Formula	Space group	Case	Functional	Result	measured
GePtTe	P213	-	r2SCAN+rVV10	ρ_calc 10.62 g/cm3; E_hull (compound itself excluded from the hull) 24 meV/atom	-
CuS2	Pnnm	-	vdW-DF3-opt2	ρ_calc 4.33 g/cm3; E_hull (compound itself excluded from the hull) -35 meV/atom; D(EF) 0.44 per eV per atom	CuS2 (pyrite type, Pa-3): density 4.24 g/cm³
Ru4SiTa2Zn	P4/mmm	-	r2SCAN+rVV10	calculated bandgap 0.0 eV	-
TiGeO4	Cmmm	temperature: 300, grain: 20	Boltzmann equation in PET-MAD, on a structure that the potential relaxed and DFT didn't	mean phonon thermal conductivity κph at 300 K from the Peierls-Boltzmann equation with a learned interatomic potential 17.86 W/(m·K); BTE-calculated κ_latt in the direction of easiest heat flow at 300 K (ML interatomic potential) 25.27 W/(m·K); smallest eigenvalue of κ_lat (ML potential, phonon BTE, T = 300 K) 12.80 W/(m·K); ratio of κL along the most conductive direction to that along the least conductive at 300 K (Boltzmann transport, ML interatomic potential) 1.97; isotropic average of κl at 300 K in the absence of isotopic disorder (MLFF-based Boltzmann transport calculation) 18.15 W/(m·K); avg. phonon linewidth/frequency (300 K, BTE, ML potential) 2.46 %	-